With rev-vdW-DF2 on r2SCAN+rVV10 geometries, we obtain for one Ar atom in fluorinated silicate glass (SiOF) containing 7 at.% F (Si36F8O68 cell) (diffusion bottleneck in a single cell, its center 2.44 Å from the closest atom of the guest-free glass, closest contact d(Ar–F) = 2.76 Å) (remark: not checked against measurements; the glass is a bond-switching model) a barrier to permeation (highest point of the easiest path through the glass, relative to the free gas) of 0.42 eV and a barrier to diffusion (highest point of the easiest path through the glass, relative to the lowest site) of 0.65 eV. With detailed balance with unit sticking on optB88-vdW//rev-vdW-DF2, we obtain for Al(N(CH3)2)2(CH3) adsorbed on Al-terminated Al3Ti(110) (remark: the same calculation in rev-vdW-DF2 missed its lab check on binding energies) a log10 of the desorption rate constant in s⁻¹ (200 °C) of -6.7, a log10 of the desorption rate constant in s⁻¹ (300 °C) of -2.0 and a log10 of the desorption rate constant in s⁻¹ (400 °C) of 1.3. With scalar-relativistic LDA, we obtain for an isolated pair of neutral Mg and Cl atoms (lowest electronic state found, relative to the separate atoms) (remark: not checked against measurements) an interaction energy (0.9 Å apart) of 79.14 eV, an interaction energy (1 Å apart) of 54.64 eV, an interaction energy (1.1 Å apart) of 37.90 eV, an interaction energy (1.2 Å apart) of 25.49 eV, an interaction energy (1.3 Å apart) of 16.15 eV and an interaction energy (1.4 Å apart) of 9.332 eV. With ωB97M-V//ωB97X-D3(BJ), we obtain for the gas-phase ion-pair formation e⁻ + In(vinyl) → In⁺ + C2H3⁻ + e⁻ (remark: not checked against measurements) a thermochemical threshold energy at 0 K of 7.64 eV. Calculations on an S atom (bonded to 2 C, and to Si of the surface) of intact adsorbed thiophene on bare Pnma-NiSi(010) (shortest cell edge along b) (surface coverage 0.89 nm⁻²) with r2SCAN on r2SCAN+rVV10 geometries (remark: the thin slab distorts; the surface is metastable, as it has a lower form) yield a Bader charge of S (ground state) of -0.08 e, a Bader charge of S (with the core hole, counting its charge) of -0.15 e and an adsorbate's gain of Bader electrons with the core hole (which overstates the charge transfer) of 0.71. With a collision-limit estimate on CCSD(T)//PBE0-D3(BJ), we obtain for the gas-phase reaction ZnMe(NCO) → ZnMe + NCO (remark: not checked against measurements) a log10 of an upper bound on the high-pressure rate constant in s⁻¹ (200 °C) of -33.1, a log10 of an upper bound on the high-pressure rate constant in s⁻¹ (300 °C) of -24.2 and a log10 of an upper bound on the high-pressure rate constant in s⁻¹ (400 °C) of -18.0. Calculations on substitutional Y on the Hf site with a paired O vacancy at the 180° domain boundary on the (010) plane in polar Pca2₁ HfO2 (with the tetragonal pattern reversed and the polar layers in register, which is locally Pbca, charge +1, defect at (0, 0, 0) and (0.25, -0.25, 0.25) of the non-polar parent's cell, 3-fold O site, one defect per 53 Å² of wall, wall moving with oxygen staying in its cation tetrahedron) with LDA on r2SCAN+rVV10 geometries (remark: not checked against measurements; a lower path may be missing; uncorrected for its images' field, which can attract the wall) yield a barrier for the wall to step through the defect (easier direction) of 0.448 eV, a barrier for the wall to step through the defect (harder direction) of 0.450 eV, a highest overall climb for the wall to pass the defect (easier direction) of 2.064 eV and a highest overall climb for the wall to pass the defect (harder direction) of 2.264 eV. With scalar-relativistic CCSD(T), we obtain for a pair of neutral Cl and Sb atoms in vacuum (lowest-energy state found, with respect to the isolated atoms) (remark: not checked against measurements) an interaction energy (1.5 Å apart) of 17.89 eV, an interaction energy (1.6 Å apart) of 10.37 eV, an interaction energy (1.8 Å apart) of 1.978 eV, an interaction energy (2 Å apart) of -1.518 eV and an interaction energy (2.2 Å apart) of -2.729 eV. With HISS, we obtain for N_O in amorphous In-Ga-Zn-O (In:Ga:Zn = 10:1:1) (oxygen site, original nearest neighbors: Ga 1.86 Å, In 2.18 Å, In 2.24 Å, In 2.28 Å) (remark: a learned potential made the glass; not checked against measurements, and a related check on crystals missed; one site in one model) a reaction energy of filling the O vacancy (negative if favourable) (from ½N2, charge 0 when empty and -1 when filled, Fermi level at the conduction band minimum) of -0.68 eV and a reaction energy of filling the O vacancy (negative if favourable) (from ½N2, charge +2 when empty and -1 when filled, Fermi level at the conduction band minimum) of -0.88 eV. With LAK on r2SCAN geometries, we obtain for an O atom (bonded to 2 In and 1 Ga; to 3 In and 1 Ga without the defect; 3.08 Å from the defect) at an O vacancy (charge +2; the missing O was bonded to 3 In and 1 Zn; nearest metals In at 2.1 Å, Zn at 2.2 Å, In at 2.4 Å, In at 2.9 Å and Ga at 3.0 Å) in amorphous InGaZnO4 (remark: such values missed their lab check; a learned potential made the glass) a quadrupole coupling C_Q of ¹⁷O of 3.68 MHz. Calculations on MoCl5 adsorbed on a full inhibitor layer of butylphosphonic acid (bound by BuPO3H2 + OH* → PC4H10O3* + H2O; 4.7 per nm²), less one molecule per cell, on OH-terminated amorphous Ta2O5 (4.7 OH nm⁻²) (surface cell area 1.27 nm²) with r2SCAN+rVV10 (remark: one patch of a glass that a learned potential made; the reference layer relaxed to a lower form; the slab has a lower form) yield a shortest distance from the molecule's Cl to an inhibitor's H of 2.08 Å, a shortest distance from the molecule's Mo to an inhibitor's O of 2.07 Å, a height of the precursor's Mo above the undisturbed layer's top heavy atom of -1.7 Å and a net Bader charge of the adsorbed molecule of -0.16 e. Calculations on brittle cleavage parallel to the (0001) crystallographic plane of Ti (titanium) [P6_3/mmc, #194] (split where the atomic layer spacing is 2.32 Å) with r2SCAN (remark: in r2SCAN the structure is unstable, or nearly so, even before it's strained; r2SCAN probably overstates the clean faces' magnetism) yield a traction (at a rigid opening of 1.05 Å) of 23.5 GPa, a traction (at a rigid opening of 1.4 Å) of 17.6 GPa, a traction (at a rigid opening of 1.9 Å) of 10.8 GPa, a traction (at a rigid opening of 2.6 Å) of 4.77 GPa and a traction (at a rigid opening of 3.6 Å) of 0.50 GPa. Calculations on aqueous [FeCl3(OH)]⁻ (tetrahedral, sextet) with B3LYP-D4/C-PCM with no outer waters yield a O-H bond length of the most positive H of 0.971 Å, a zero-point energy of 40.2 kJ/mol and a coordination number of Fe of 4. With ωB97M-V//ωB97X-D3(BJ), we obtain for gaseous TiCl4(OH2) (name: aquatetrachlorotitanium) a Ti 3d share of the extra electron's orbital in the relaxed anion of 76 %, a Cl 3p share of the extra electron's orbital in the relaxed anion of 16 %, a share of the extra electron's orbital in the relaxed anion that lies outside the free atoms' occupied shells of 8 % and a root-mean-square radius of the extra electron's orbital in the relaxed anion of 1.3 Å. With HSE06, we obtain for interstitial Pd in PbZrO3 [Pbam] (remark: this charge state isn't settled) a distance from the Pd atom to its nearest neighbour, O (charge +4) of 2.01 Å, a distance from the Pd atom to its nearest neighbour, O (charge +3) of 2.01 Å, a distance from the Pd atom to its nearest neighbour, O (charge +2) of 2.02 Å, a distance from the Pd atom to its nearest neighbour, O (charge +1) of 2.12 Å, a distance from the Pd atom to its nearest neighbour, O (charge 0) of 2.09 Å and a distance from the Pd atom to its nearest neighbour, O (charge -2) of 2.30 Å. Calculations on one Au atom on free-standing pristine monolayer 1H-WS2 (where it lands, in a periodic sheet of 81 atoms) with HSE06+rVV10 on r2SCAN+rVV10 geometries yield a highest filled level relative to the vacuum (on the atom's side) of -5.18 eV and a lowest empty level relative to the vacuum (on the atom's side) of -4.03 eV.